{"compound": "strontium nickel oxide Sr4Ni3O9", "space_group": "P321, no. 150", "method": "r2SCAN+U", "magnetization [T]": 0.039}
{"compound": "thallium barium vanadium fluoride TlBaVF6", "space_group": "P3m1, no. 156", "method": "r2SCAN+U", "magnetization [T]": 0.17}
{"compound": "NiGePoO", "space_group": "P4/nmm", "method": "r2SCAN+rVV10", "magnetization [T]": 0.039, "electron spin polarisation at ε_F [%]": 17}
{"compound": "Ba9Ga4", "space_group": "I4/m", "method": "r²SCAN", "magnetization [T]": 0.010, "electron spin polarisation at ε_F [%]": -22}